DD-PBE0 on HSE06 geometries predicts that Cu on Si's site in zinc-blende SiGe [F-43m] (an ordered alloy, charge -2, spin 1/2, about Cs symmetry, nucleus: Ge with 4 Si at 2.40 to 2.41 Å, 3.99 Å from the atom with the most spin, mean of 2 alike) (remark: the isotropic part lacks core polarization) has an isotropic ⁷³Ge hyperfine constant of -7.77 MHz and a ⁷³Ge axial hyperfine parameter b (defined by A∥ = a + 2b) of -1.52 MHz.

DFT-HSE06 predicts that a vacancy of Ge in diamond-cubic Ge [Fd-3m] (at the measured lattice, charge -1, spin 1/2, about Cs symmetry, nucleus: Ge with 4 Ge at 2.45 to 2.47 Å, 4.2 Å from the atom with the most spin, mean of 2 alike) (remark: probably depends on the cell's size; sensitive to the k-mesh; rough, as it's sensitive to the k-mesh; the isotropic part lacks core polarization) has an isotropic ⁷³Ge hyperfine constant of -6.86 MHz and a ⁷³Ge axial hyperfine parameter b (defined by A∥ = a + 2b) of -2.34 MHz.